Computed values

hydroxylated monoclinic HfO2(-111), with 2.3 terminal OH and 2.3 bridging OH per nm², surface Hf atom (bonded to 6 O, and to N of the adsorbate; 1.4 Å below the adsorbate-free surface's top heavy atom; one of 2 alike) beside reacted W(NtBu)2(NMe2)2 (turned into C12H31N4OW (with OH from the slab, on Hf and O)), coverage 0.57 per nm²
functional: r²SCAN on r²SCAN+rVV10 geometries
remark: other products may be lower
ground-state Bader charge of Hf: 2.66 e
Bader charge on Hf in the core-hole state, including the charge of the hole: 2.77 e
full span of initial-state Hf 4f7/2 XPS shifts within the set of like atoms (highest − lowest): 0.18 eV

thermal ALD of CoSi on Co/Si-terminated CoSi(100) using Co2(CO)8, Si2Cl6 and H2 in sequence, doses: 10 Pa for 2 s then 100 Pa for 10 s then 100 Pa for 10 s, with 5 s purges
functional: a mean-field microkinetic model on r²SCAN+rVV10//rev-vdW-DF2 (worse than guessing on published processes)
remark: this model missed its lab check; growth from the precursor alone may be false; the model has no sink for the precursor's carbon, so any that stays limits growth; the slab's lower magnetic state isn't used; unlimited, CVD-like growth from an endless supply of gas, off the film's composition, with solid C favoured
net areal density of Si atoms added per cycle at 200 °C: 0.30 atoms/nm²

a-InZnO (In:Zn = 2:1), O atom (bonded to 4 In; 3.80 Å from the defect) at an O vacancy holding one H (charge -1; as H on metal; the missing O was bonded to 2 In and 2 Zn; nearest metals Zn at 1.8 Å, In at 1.8 Å, Zn at 2.3 Å, In at 2.3 Å and Zn at 3.3 Å)
functional: HSE06 on r²SCAN geometries
remark: such values missed their lab check; a learned potential made the glass; the structure isn't a minimum in HSE06; it may ionize in a larger cell; metals trap two of the electrons, and in HSE06 such forms are almost never as stable as charge +1
¹⁷O quadrupole coupling C_Q (eQV_zz/h): -1.68 MHz

CF3CHCHC(CF3)O adsorbed on the Al/Cu-terminated (101) surface of θ-CuAl2
functional: RPBE//rev-vdW-DF2
remark: the same calculation in rev-vdW-DF2 missed its lab check; the surface itself rearranges
energy of adsorption (negative = exothermic): -1.03 eV
formation energy ΔEf with respect to gaseous H2O, CH4, HF and H2: 9.90 eV

bare Ru(0001) substrate, ordered monolayer of the phosphonic acid C6H6F9O3P (R-PO(OH)2 → RPO3H* + ½ H2, R = 1H,1H,2H,2H-perfluorohexyl)
functional: rev-vdW-DF2
remark: not checked against measurements; a small difference, which magnifies errors
energy change per molecule added on taking the packing density from 2.27 to 2.65 per nm² (negative if energy is released): -3.3 eV
energy change per molecule added on taking the packing density from 2.65 to 3.17 per nm² (negative if energy is released): -3.6 eV

Ta at the coincidence interface of Ir(111) with bcc Ta(110), substituting on the most compressed Ir site, one solute atom per 0.77 nm², matched at 6:5 surface cells, rotated by 19.5°, Ta strained by 0.8% and -1.3%
functional: r2SCAN
remark: not checked against measurements; an idealized interface, with no sites tried inside the Ta
segregation energy from substitutional solution in bulk iridium (negative when the solute is bound): 0.14 eV

amorphous In-Ga-Zn-O (In:Ga:Zn = 1:3:6), Ga atom (bonded to 4 O at 1.79 to 1.89 Å), defect-free, quenched sample 6
functional: HSE06 on r²SCAN geometries
remark: such values missed their lab check; a learned potential made the glass
⁷¹Ga NMR quadrupolar coupling parameter C_Q: 17.1 MHz

Hf on Si's site near the interface of HfO2 on Si(001), 1.3 Å into the Si from interface 2, the lower (001) face of Si against HfO2, at a site bonded to 4 Si, Fermi level at the VBM of Si, against hcp Hf and Si
functional: r2SCAN
remark: one site in one model; includes a wider rearrangement of the stack; not checked against measurements
formation energy for a defect charge of 0: 1.86 eV
formation energy for a defect charge of -1: 2.72 eV
formation energy for a defect charge of -2: 3.56 eV

Pb2ZrTiO6 [R3m], Gd on Pb's site, on the 3a site with 9 O neighbours at a mean 2.77 Å, with the pure elements as reservoirs
functional: rev-vdW-DF2 with HSE06 band edges
remark: the guest's 4f shell is frozen; not checked against measurements
defect formation energy E^f for a mid-gap Fermi level: -5.35 eV
energetically most favorable charge state, Fermi level halfway between VBM and CBM: 1 e

RuCl2(CO)2···HI precursor complex on the gas-phase oxidative-addition pathway to RuHCl2I(CO)2, singlet
functional: PBE0-D3(BJ)//ωB97X-D3(BJ)
remark: not checked against measurements
relative enthalpy at 298 K (vs. separated reactants): -66.1 kJ/mol

hydroxylated (101) face of α-cristobalite SiO2 with 4.9 OH nm⁻² present as single silanols, band of the rock of CH3 bonded to N (mixed with the antisymmetric N-C stretch of CH3 bonded to N; torsion of OH bonded to Si; the 2nd highest in wavenumber of 3 such; 8 modes per cell) at the reacting site after the step Zr-O-H* + Hf(NMe2)4 → Zr-O-Hf(NMe2)3* + HNMe2 (earlier: ZrCl4 binds at O-H and loses Cl as HCl, then H2O replaces the grafted group's Cl with OH, releasing HCl (three times)), 1.6 nm² cell
functional: r²SCAN+rVV10
remark: such values missed their lab check in r2SCAN+rVV10; the product may have lower forms
harmonic vibrational frequency (intensity-weighted average): 1130 1/cm
harmonic wavenumber after deuteration (H → D): 864 1/cm

transition state of the gas-phase protolysis MnCp2 + HCl → MnCpCl + CpH, sextet path
functional: ωB97X-D3(BJ)
breaking Mn–C bond length: 2.31 angstrom
MBO(Mn–C) for the breaking bond: 1.10
breaking H–Cl bond length: 1.33 angstrom
MBO(H–Cl) for the breaking bond: 0.81
interatomic distance R(Mn-Cl) of the incipient bond: 2.69 angstrom
forming-bond Mn-Cl Mayer BO: 0.31

β-ZrF4(100) decorated with a single ZrF4 unit, reaction Zr* + 4 F* + 3 Htfac(g) → ZrF(tfac)3(g) + 3 HF(g) (tfac = trifluoroacetylacetonate) at the added Zr atom (originally bonded to 6 F), 1.54 nm² cell
functional: rev-vdW-DF2//r²SCAN+rVV10
remark: r2SCAN+rVV10 missed its lab check on which materials etch
ΔE_overall per atom removed: 1.32 eV

bare Cu(111), N atom (bonded to 2 C and Zr; N-C 1.45 to 1.46 Å, N-Zr 2.08 Å) of intact adsorbed Zr(NEtMe)4, coverage 0.67 per nm²
functional: PBEsol ΔSCF on r²SCAN+rVV10 geometries
remark: not checked against measurements; the hole is probably overscreened in this small cell; a charge-transfer final state, so the main line may lie higher
core-level N 1s binding-energy shift (relative to N bonded to 2 C and Zr in gaseous Zr(NEtMe)4, after adding the adsorbate-free surface's work function): 0.06 eV

SiH2Cl2* → SiHCl2* + H* on O-precovered, Si-terminated tetragonal WSi2(112) (14.5 O/nm²), 1.24 nm² cell
functional: RPBE//rev-vdW-DF2
remark: not checked against measurements; the surface itself rearranges; it may split as it lands; the layer rearranges into a higher form than its reference, and a lower one may exist; an adsorbed state may be short-lived; the layer rearranges into a lower form than its reference; the layer has a lower arrangement that the search missed; may include a further rebuilding of the surface
energy of reaction with all species adsorbed separately: 0.96 eV

Mn in bcc Mo (at the Σ7 (321)[-111] STGB), substituting for Mo, 5.38 solute atoms per nm²
functional: LDA
remark: the solute changed the boundary's structure; the functionals differ on the solute's moment
Mn dopant magnetic moment: 0.71 μB

PdAl [P213], interstitial Al
functional: RPBE
remark: the same calculation in r2SCAN missed its lab check on diffusion in compounds; its lowest form is Al on Pd's site plus Pd interstitial
saddle-point energy relative to the unreconstructed defect: 0.10 eV

zirconium atom replacing molybdenum next to a missing tellurium atom in a free-standing 2H-MoTe2 monolayer
functional: dielectric-dependent range-separated hybrid r²SCAN
remark: a charge is only barely stable; such values missed their lab check
E(+/0) - E_VBM: 0.13 eV
E_CBM - E(+/0): 1.78 eV
(+1/0) transition level referenced to vacuum: -5.27 eV

cubic Sc2O3 [Ia-3, no. 206], interstitial Pd (Pd_i) diffusion, path: the lowest for long-range travel, charge 0
functional: HSE06
remark: not checked against measurements
diffusion energy barrier: 0.80 eV

cyclo[CCHCHCHCH] adsorbed on Rh(100)
functional: rev-vdW-DF2
net QTAIM charge on the adsorbate: -0.26 e
work function change upon adsorption at one adsorbate per 1.16 nm²: -0.58 eV
highest harmonic wavenumber of the adsorbate: 3107 1/cm

H/Ge(110) at a coverage of one H on every top-layer Ge atom, etch step (*Ge)(*GeH)2Ge• + CH3Cl(g) → (*Ge)(*GeH)2GeCl + CH3(g) (the dangling bond taking Cl from CH3Cl), 1.36 nm² cell
functional: HSE06-D3(BJ)//r²SCAN+rVV10 with a CCSD(T) cluster correction
remark: this method missed its lab check on barriers; semilocal DFT tends to lower or remove radicals' barriers
intrinsic activation barrier (referenced to the adsorbed reactants): 0.70 eV
ΔETS vs. isolated reactants: 0.46 eV
reverse barrier from the adsorbed products: 0.72 eV
overall Ea (max. rise from any state to a later one, incl. desorption): 0.70 eV

bilayer of GaSe-type Ga2SSe (Se-Ga-Ga-S from the bottom) on SnS2 sliding from AbC AccA to AbC BaaB stacking, sites lettered from the bottom, anions in capitals, strained to a common lattice
functional: r²SCAN+rVV10
remark: not checked against measurements
interlayer binding energy (in AbC AccA stacking): 15.52 meV/Å²
ΔEs per unit cell, starting from AbC AccA stacking: 17.22 meV per unit cell
sliding barrier normalized by interface area, starting from AbC AccA stacking: 1.484 meV Å⁻²
sliding barrier per unit cell out of AbC BaaB stacking: 10.60 meV per unit cell

heavily Te-doped Si3Ge (P-4m2) with 0.694% substitution on the Si sublattice (2.5×10²⁰ cm⁻³), ordered alloy, periodic array of neutral dopants, site beside 2 Si and 2 Ge, at the undoped r2SCAN lattice, site symmetry mm2, no spin-orbit coupling
functional: r2SCAN
remark: not checked against measurements; another form is close in energy, and other methods may prefer it; its carriers are neither clearly free nor bound
energy of the conduction-band valley at fractional position 0.33 along the Γ→Z line relative to the conduction-band minimum, undoped host: 0.189 eV
shift on doping of the conduction valley located 0.33 of the way from Γ to Z relative to the conduction band minimum: -0.053 eV

monoclinic ZrO2 [P21/c, no. 14], N–Hf defect pair (NO–HfZr), charge +2, spin 1/2, on the O site with 3 Zr at a mean 2.09 Å, about C1 symmetry, nucleus: O with 1 Hf at 2.13 Å and 3 Zr at 2.14 to 2.29 Å, 2.61 Å from the atom with the most spin
functional: r²SCAN on HSE06 geometries
¹⁷O quadrupolar coupling constant CQ: -0.89 MHz
atomic spin population (Voronoi partitioning): 0.012 electrons

hexagonal Ti [P63/mmc, no. 194], vacancy-trapped argon, vacancies in equilibrium, under 1 bar of Ar, if no compound forms
functional: r²SCAN+rVV10 on rescaled r²SCAN geometries
remark: not checked against measurements
log10 of the argon solubility (atoms per host atom) at 100 °C: -83.6
log10 of the argon solubility (atoms per host atom) at 400 °C: -48.6
log10 of the argon solubility (atoms per host atom) at 800 °C: -32.3

trigonal Ta2C [P-3m1, no. 164], Ir at the C position (IrC)
functional: r2SCAN
remark: not checked against measurements
heat of solution of iridium (references: bulk Ir, diamond-phase carbon): 6.67 eV

gas-phase ligand exchange between IrH3F3 and AlH3 to form IrH4F2 and AlH2F
functional: PW6B95-D3(BJ)//ωB97X-D3(BJ)
remark: not checked against measurements; a species has a lower, rearranged form; strong spin-orbit coupling is left out; a species is a high-lying quartet, not what would really form
H(products) − H(reactants) at 298 K: -193.6 kJ/mol

Al(100) slab, initially bare, with Br surface coverage of 3.1 atoms per square nanometre, 1.27 nm² cell
functional: r²SCAN+rVV10
remark: a rebuilt layer, which a real surface needn't reach; this method missed its lab check on level shifts
work function (WF): 5.05 eV
Δφ vs. the unmodified surface: 0.63 eV

single Cu atom adsorbed at a close-packed step of Ni(100)
functional: r²SCAN+rVV10
energy at the lower step edge relative to the terrace: -0.359 eV

diamond cubic Si, Te–Bi defect pair (TeSi–BiSi), charge 0, spin 1/2, about C3v symmetry, nucleus: Si with 3 Si at 2.33 to 2.34 Å and 1 Te at 2.58 Å, with the most spin, mean of 3 alike
functional: HSE06
remark: probably depends on the cell's size
atomic spin population (Voronoi partitioning): 0.090 electrons
s-projected spin magnetization within the atom's PAW sphere: 0.002 electrons
integrated p spin density inside the atomic PAW sphere: 0.030 electrons

cubic ordered In0.25Al0.75As [P-43m, no. 215], Nb at the In position (NbIn), an ordered alloy
functional: r²SCAN with HSE06 band edges
lowest charge state that is stable: 0.00 e

gaseous SnCl3I, name: trichloroiodotin
functional: binary-encounter-Bethe (BEB) theory on G0W0 levels//ωB97X-D3(BJ)
remark: not checked against measurements
total electron ionization cross section at 100 eV: 17.3 Å²
total electron ionization cross section at 200 eV: 12.9 Å²
total electron ionization cross section at 500 eV: 7.23 Å²
total electron ionization cross section at 1000 eV: 4.29 Å²